Calculated properties

Task: estimate the DFT-r2SCAN result for Cd3Ag (Pmmn).
Answer: incompressibility 72 GPa

Q: What does r2SCAN+U give for Pt2MnNiO6 (Cmmm)?
A: The incompressibility is 209 GPa.

Q: What does DFT-PBEsol give for ordered ScHf0.5Ti0.5N2 (R-3m)?
A: The incompressibility is 247 GPa.

Q: What does DFT-r2SCAN give for Nb4N5 (I4/m)?
A: The incompressibility is 290 GPa.

Q: What does r2SCAN+rVV10 give for TlGeS (P-3m1)?
A: The incompressibility is 28 GPa.

When SiP2 (phase not stated) is measured, the bulk modulus is 128.4 GPa (298 K).
Q: What does DFT-r2SCAN give for pyrite-type silicon diphosphide (Pa-3)?
A: The incompressibility is 120 GPa.

Q: What does DFT-r2SCAN give for SnCdAgLiSe4 (I-4)?
A: The incompressibility is 39 GPa.

Task: estimate the DFT-r2SCAN result for ScVCrSn (F-43m).
Answer: incompressibility 94 GPa

Q: What does DFT-r2SCAN give for Zr2BSe (R-3m)?
A: The incompressibility is 134 GPa.

Task: estimate the DFT-r2SCAN result for YLuO3 (P6_3cm).
Answer: incompressibility 148 GPa

Task: estimate the DFT-r2SCAN result for Sc3SiTe2 (C2/m).
Answer: incompressibility 70 GPa

Q: What does DFT-r2SCAN give for Sr2Na5N (R-3m)?
A: The incompressibility is 13 GPa.

Q: What does DFT-r2SCAN give for Mo2NbLa2TlO12 (P-1)?
A: The incompressibility is 58 GPa.

Task: estimate the DFT-PBEsol result for NbTiSc2CN3 (P6_3mc).
Answer: incompressibility 257 GPa

Q: What does DFT-r2SCAN give for Nb17V6Tc8O16 (P4/mmm)?
A: The incompressibility is 261 GPa.

Task: estimate the DFT-r2SCAN result for Ni3CuO7 (P-1).
Answer: incompressibility 90 GPa